Calculated properties

Q: What does PET-OMAD-S (machine-learned potential) give for Si substituting for Al in TiCu2Al (Fm-3m) (1 in 8)?
A: The substitutional energy is 0.38 eV.

Q: What does HSE12s+SOC give for the (110) surface of ScZrZn2 (Fm-3m) (7.0 Å film)?
A: The calculated band gap is 0.00 eV.

Q: What does GFN1-xTB (tight binding) give for Si$_3$Ge$_5$ (Cm, no. 8)?
A: The average volume per atom is 23.4 Å3/atom.

Q: What does PBEsol give for cobalt incorporated on the iron sublattice ($\mathrm{Co_{Fe}}$) in α-FeSi$_2$ (Co doping level: 12.5%) (remark: doubtful)?
A: The total spin moment m$_s$ of the cell is 0.741 μ_B.

Task: estimate the r2SCAN result for the (11-20) surface of CaZnGe (P63/mmc) (8.5 Å film).
Answer: VBM depth below vacuum 3.67 eV

Task: estimate the PET-OMat-S (machine-learned potential) result for the (110) surface of Sc5RhAu4 (P4/mmm) (7.0 Å film).
Answer: surface energy γ 1.10 J/m^2

Task: estimate the vdW-DF3-opt2 result for a neutral vacant titanium site ($\mathrm{Va_{Ti}}$) in Al$_6$Ti (C2/m, no. 12) (calculated in a cell of 56 atoms).
Answer: N(E) within ~0.4 eV of E$_F$ 0.612 states/eV per atom

Q: What does LDA give for platinum incorporated on the nickel sublattice ($\mathrm{Pt_{Ni}}$) (site 1 of 2) in Al$_2$Ni$_3$ (Fdd2, no. 43) (sublattice concentration 1/18) (remark: doubtful: it includes the strain energy of another functional's geometry)?
A: The substitutional energy is -0.48 eV.

Task: estimate the LDA result for the Ni$_2$PtCo$_4$(11-20) surface (R3m, no. 160) (6.4 Å thick layer) (remark: doubtful).
Answer: spin polarization near E$_F$ -71.09 %

Q: What does LDA give for a freestanding sheet of VPO$_5$ (P4/nmm, no. 129) (1L)?
A: The CBM effective mass is 1.67 mₑ.

Q: What does r2SCAN give for the tetragonal CdCu$_2$GeSe$_4$(100) surface (11.5 Å thick layer)?
A: The EA is 4.89 eV.

Q: What does r2SCAN give for TaZrCrC$_3$ (Imm2, no. 44)?
A: The a is 3.184 Å, the unit cell dimension b is 4.507 Å, the c is 9.401 Å, the mass per unit volume is 8.869 g/cm³, the average nearest-neighbor distance is 2.200 Å and the minimum distance between any two atoms is 2.177 Å.

Q: What does r2SCAN give for fluorine incorporated on the oxygen sublattice ($\mathrm{F_{O}}$) in ilmenite TiNiO$_3$ (sublattice concentration 1/24) (remark: not the ground state)?
A: The total spin moment m$_s$ of the cell is 15 μ_B and the largest local spin magnetic moment μ$_{spin}$ is 1.642 μ_B.

Q: What does PBEsol give for Sn5HgSe6 (C2/m)?
A: The E$_f$ is -0.38 eV/atom.

Q: What does PBEsol give for a neutral native bismuth interstitial ($\mathrm{Bi_{i}}$) in Bi$_2$CuY$_6$ (P31m, no. 157) (27 atoms per supercell, pure elements as reference)?
A: The energy of formation is -0.55 eV.

Task: estimate the PET-OMAD-S (machine-learned potential) result for Mg5In6Al (Immm).
Answer: average volume per atom 22.2 Å3/atom